formula, space group, theory, calculated bandgap [eV]
strontium indium tin oxide (Sr2InSnO6), "P2_1/c, monoclinic", HSE06, 0.23
NiSi3P4, "I-42m, tetragonal", GW (G0W0 from r²SCAN), 0.79
gold scandium oxide (AuSc6O12), "R-3, rhombohedral", HSE06, 0.10
Rh2SbO6, "P4_2/mnm, tetragonal", HSE06, 0.70